First-principles data

[DFT-r2SCAN] Nb4MoIr5 in No. 123: theoretical VBM–CBM gap = 0.00 eV
[r2SCAN+rVV10] Ba2PdS3 in No. 71: theoretical VBM–CBM gap = 0.00 eV
[DFT-HSE06] Ni3Pt in No. 62: theoretical VBM–CBM gap = 0.00 eV
[DFT-r2SCAN] Sc6Ag3Zn in P21/m: theoretical VBM–CBM gap = 0.00 eV